In$_4$NAs$_3$ [P3m1], at 1.5 GPa by HISS => theoretical E$_{gap}$ 0.00 eV
Zn$_2$Mg$_2$Se$_3$Te [Cm] by HSE06 => theoretical E$_{gap}$ 2.05 eV